Simulation summary

r²SCAN gives a Cd dopant on a Zn site (Cd_Zn) in SrZnGa in P6₃/mmc, No. 194 (1 in 8) an average DOS within approximately ±0.4 eV of the Fermi level of 0.622 states/eV per atom.
r²SCAN predicts that the (100) surface plane of Nb₆Mo in C2/m, No. 12 (10.2 Å film) has a surface energy σ of 2.5 J/m².
rev-vdW-DF2+U gives Bi substituting for As in Co3AsO8 in R-3m (1 in 4) an average DOS within approximately ±0.4 eV of the Fermi level of 0.439 states/eV per atom, a spin polarization near E_F of 16.36 %, a M_tot per cell of 25.16 μ_B and a largest local magnetic moment (spin contribution) of 2.681 μ_B.
SevenNet-0 (machine-learned potential) predicts that the (010) surface plane of CaHOF in Pmn2₁, No. 31 (11.1 Å film) has a surface energy σ of 0.4 J/m².
vdW-DF3-opt2 gives the (101̄0) surface plane of Sc₂Pt₃Sn in P3̄m1, No. 164 (11.9 Å film) (remark: doubtful: it includes the strain energy of another functional's geometry) a surface energy σ of 1.4 J/m².
HSE06 gives the (111) surface plane of Cu₂P in Fm3̄m, No. 225 (12.5 Å film) an average DOS within approximately ±0.2 eV of the Fermi level of 0.336 states/eV per atom.
PET-OMat-S (machine-learned potential) gives the (101̄0) surface plane of ScRh₄Ga₃ in R3̄m, No. 166 (6.2 Å film) a surface energy σ of 1.6 J/m².
HISS gives the (100) surface plane of strontium cobalt tungstate (Sr₂CoWO₆) in I4/m, No. 87 (8.3 Å film) (remark: not the ground state) a largest local magnetic moment (spin contribution) of 2.669 μ_B.
DSH predicts that CuPN2 in I-42d has a calculated max. energy gap near E_F of 4.226 eV and a calculated energy gap between occupied and unoccupied states of 4.226 eV.
MACE-MPA-0 (machine-learned potential) predicts that a Ta dopant on a Mg site (Ta_Mg) in alpha-dimagnesium tricarbide (1 in 16) has a substitution energy of 0.3 eV.
BLYP gives the (010) surface plane of BaAg₅Zn₂ in Immm, No. 71 (11.4 Å film) a vacuum work function of 2.9 eV.
r²SCAN gives the (11-20) surface of Lu2Te3 in R-3 (14.6 Å film) a surface energy σ of 0.6 J/m².
PBEsol gives Mn2Pt10AsP in I4/mmm (remark: doubtful) an E_MAE (easy axis > 0) of -0.218 meV atom⁻¹ and a volumetric magnetocrystalline anisotropy K_mc (positive for easy axis, negative for easy plane) of -2.306 MJ/m³.
HSE06+D3(BJ) gives In4Te2SeS in R3m a calculated max. energy gap near E_F of 0.883 eV and a calculated energy gap between occupied and unoccupied states of 0.883 eV.
PBEsol gives C15 LaPt₂ an average DOS within approximately ±0.4 eV of the Fermi level of 0.490 states/eV per atom.
r²SCAN predicts that a neutral In-on-Hf antisite (In_Hf) (13-fold site) in Hf₆PdIn₂ in P6̄2m, No. 189 (27-atom cell) has an average DOS within approximately ±0.4 eV of the Fermi level of 0.744 states/eV per atom.
vdW-DF-cx predicts that InGaAl4P2Sb4 in Cm (remark: doubtful: it includes the strain energy of another functional's geometry) has a ΔH_f of -0.2 eV per atom.
PET-MAD-S 1.6 (machine-learned potential) gives HfTa₂Nb₂ in R3̄m, No. 166 a V/N of 19 Å^3/atom.
r2SCAN+SOC predicts that the (100) surface plane of Zn₂Ga₂Al₃ in C2/m, No. 12 (11.4 Å film) has an average DOS within approximately ±0.2 eV of the Fermi level of 0.358 states/eV per atom.
HSE06 gives Te substituting for S (next to 3 Cd and 1 Mg) in MgCd4S5 in I-4 (20% Te) a calculated max. energy gap near E_F of 2.241 eV and a calculated energy gap between occupied and unoccupied states of 2.241 eV.
r2SCAN+rVV10 gives the (110) surface plane of VCr₂Mn₃ in P4/mmm, No. 123 (9.9 Å film) an average DOS within approximately ±0.2 eV of the Fermi level of 0.954 states/eV per atom.
SG4 predicts that Ag substituting for Sr in SrGa2Te4 in Cccm (1 in 4) has a calculated energy gap between occupied and unoccupied states of 0.000 eV.
HSE06 predicts that a Hg dopant on an Au site (Hg_Au) in Sr₂Pt₃AuSi₄ in P4̄m2, No. 115 (1 in 4) has an average DOS within approximately ±0.4 eV of the Fermi level of 0.329 states/eV per atom.
r²SCAN gives the (112̄0) surface plane of YCuSi in P6₃/mmc, No. 194 (6.1 Å film) a surface energy σ of 1.8 J/m².
PBEsol gives GaAl2AsSb2 in Cm (remark: doubtful) a static relative permittivity of 15.
PET-OMat-S (machine-learned potential) predicts that Ga substituting for Sn (site 1 of 2) in Ca2Sn3O8 in C2/m (1 in 6) has a substitution energy of 1.4 eV.
r²SCAN predicts that the (101̄0) surface plane of discandium carbide (Sc₂C) in P3̄m1, No. 164 (11.4 Å film) has an average DOS within approximately ±0.2 eV of the Fermi level of 0.920 states/eV per atom.
TASK gives the (100) surface of WCrB in Immm (9.1 Å film) a vacuum work function of 4.1 eV.
PBEsol predicts that a neutral Nb-on-Te antisite (Nb_Te) in LiNbTe₂ in P6₃/mmc, No. 194 (32-atom cell, from the pure elements) has an E_form of 4.9 eV.
HSE06 gives Sr₃AsSb in Pmmn, No. 59 a calculated bandgap energy of 1.4 eV.
PBEsol gives a Pt dopant on a Co site (Pt_Co) (site 2 of 2) in FeCo₂NiSe₆ in R3, No. 146 (1 in 6) an average DOS within approximately ±0.4 eV of the Fermi level of 0.687 states/eV per atom.
r2SCAN+rVV10 gives the neutral O vacancy (V_O) (site 2 of 3) in Ruddlesden–Popper Sr₂LaMn₂O₇ (48-atom cell) an average DOS within approximately ±0.4 eV of the Fermi level of 0.105 states/eV per atom, a spin polarization near E_F of 81.42 %, a M_tot per cell of 30 μ_B and a largest local magnetic moment (spin contribution) of 3.401 μ_B.